DFT results

Formula, Method, Result
Ni in place of one Nb atom 4.1 Å below the Si-terminated NbSi2(10-12) surface, rev-vdW-DF2, vertical offset of Ni above the highest atoms of the clean substrate -4.25 Å; shift of Ni from its lattice site 0.19 Å; shortest d(Ni–Si) 2.54 Å; Bader effective charge of Ni -0.16 e; maximum host-atom displacement 0.14 Å
Ni in place of one Ru atom 3.9 Å below the stepped Ru(10-15) surface, rev-vdW-DF2, vertical offset of Ni above the highest atoms of the clean substrate -3.90 Å; shift of Ni from its lattice site 0.02 Å; shortest d(Ni–Ru) 2.62 Å; Bader effective charge of Ni 0.01 e; maximum host-atom displacement 0.03 Å